Simulation summary

Crystal	Functional	Energy of hydrogen adsorption with the revised Perdew–Burke–Ernzerhof (RPBE) functional [eV]
ilmenite-type ZnSiO₃(0001) surface	RPBE	1.22